Calculated properties

We ran GGA-PBE on tetragonal AlB2N2P [No. 119] and found that its hole mass (harmonic mean over directions) is 0.393 m_e, its shear modulus (Hill average) is 163.7 GPa, its Young's modulus (Hill average) is 388.7 GPa, its elastic constant C11 is 457.0 GPa and its elastic constant C12 is 28.99 GPa.